In5Al2N3P4 in R3m
functional: PET-OMAD-S (machine-learned potential)
remark: without LO-TO splitting
top zone-centre optical mode: 534 cm^-1

SrPtCuGe2 in I-4m2
functional: MACE-MPA-0 (machine-learned potential)
remark: without LO-TO splitting
top zone-centre optical mode: 176 cm^-1

RhNi3Al4 in P4/mmm
functional: DFT-PBEsol
remark: without LO-TO splitting
top zone-centre optical mode: 401 cm^-1

TiTaCo5Pt in Pmm2
functional: DFT-PBEsol
remark: without LO-TO splitting
top zone-centre optical mode: 286 cm^-1

UCoGa5 in P4/mmm
functional: PET-OMat-S (machine-learned potential)
remark: without LO-TO splitting
top zone-centre optical mode: 245 cm^-1

MgCdHg2Se4 in I-42m
functional: SevenNet-0 (machine-learned potential)
remark: without LO-TO splitting
top zone-centre optical mode: 240 cm^-1

Ba3Cd4Ge2 in C2/m
functional: PET-MAD-S 1.6 (machine-learned potential)
remark: without LO-TO splitting
top zone-centre optical mode: 160 cm^-1

YbH4As2 in I41/amd
functional: MACE-MPA-0 (machine-learned potential)
remark: without LO-TO splitting
top zone-centre optical mode: 2168 cm^-1

PbHgS2 in P4/mmm
functional: DFT-PBEsol
remark: without LO-TO splitting
top zone-centre optical mode: 195 cm^-1

hcp In in P63/mmc
functional: SevenNet-l3i5 (machine-learned potential)
remark: doubtful: it relaxed to a cell whose proportions differ from the given one's by over 8%; without LO-TO splitting
top zone-centre optical mode: 57 cm^-1

ordered Nb2W2.5Mo0.5 in P4/mmm
functional: PET-OMat-S (machine-learned potential)
remark: without LO-TO splitting
top zone-centre optical mode: 258 cm^-1

LiIrSi2O6 in R3
functional: hybrid DFT (HSE06)
remark: without LO-TO splitting
top zone-centre optical mode: 826 cm^-1

Co4Ni3 in I4/mmm
functional: PET-OMat-S (machine-learned potential)
remark: without LO-TO splitting
top zone-centre optical mode: 268 cm^-1

Nb3W4Mo in P4/mmm
functional: PET-OMat-S (machine-learned potential)
remark: without LO-TO splitting
top zone-centre optical mode: 263 cm^-1

NbRuCu4 in F-43m
functional: hybrid DFT (HSE06)
remark: without LO-TO splitting
top zone-centre optical mode: 385 cm^-1

CsSrH3 in Pm-3m, +2% uniaxial strain along [001], other dimensions held
functional: PET-OMat-S (machine-learned potential)
remark: without LO-TO splitting
top zone-centre optical mode: 985 cm^-1

AgCo4MnSe8 in F-43m
functional: PET-OMat-S (machine-learned potential)
remark: without LO-TO splitting
top zone-centre optical mode: 271 cm^-1

Hg2PoTe in P4/mmm, +3% uniaxial strain along [110], other dimensions held
functional: DFT (r2SCAN)
remark: without LO-TO splitting
top zone-centre optical mode: 108 cm^-1

ordered InAs0.2Sb0.8 in R3m
functional: PET-MAD-S 1.6 (machine-learned potential)
remark: without LO-TO splitting
top zone-centre optical mode: 210 cm^-1

ZrMo2SnSe8 in P2/m
functional: GFN1-xTB (tight binding)
remark: doubtful: it relaxed to a cell whose proportions differ from the given one's by over 8%; without LO-TO splitting
top zone-centre optical mode: 293 cm^-1

AgCuCoSn in Pmmm, +3% shear strain between [010] and [100]
functional: DFT-PBEsol
remark: without LO-TO splitting
top zone-centre optical mode: 225 cm^-1

MgHgCdS3 in P3m1
functional: PET-OMAD-S+D3(BJ) (machine-learned potential)
remark: without LO-TO splitting
top zone-centre optical mode: 361 cm^-1

HfZn7 in Fm-3m
functional: PET-OMAD-S (machine-learned potential)
remark: without LO-TO splitting
top zone-centre optical mode: 210 cm^-1

Li4Cu3 in I4/mmm
functional: DFT-PBEsol
remark: without LO-TO splitting
top zone-centre optical mode: 365 cm^-1